With HISS, we obtain for the tetragonal Zr3MgN4(1 0 0) surface (space group I4/mmm) (11.3 Å film) a work function of 1.84 eV.
Calculations on Ca2PtLi (space group Cm) with r2SCAN-L yield a density of states within about 0.4 eV of the Fermi level of 0.545 states/eV per atom.